When Zr substituting for Ta (15-fold site) in Ta7Ir6 (R-3m) (1 in 28) is calculated with r²SCAN, the ΔE_sub is -0.32 eV.